Calculated properties

At the transition-state theory on rev-vdW-DF2//r²SCAN+rVV10 level, hydridodimethylaluminium adsorbed on bare Cu(111) slab (A = 0.88 nm², P = 10 Pa) (remark: this method missed its lab check on desorption) shows a log10 of the equilibrium fractional coverage by the intact molecule at 250 °C, ignoring reactions of -0.2.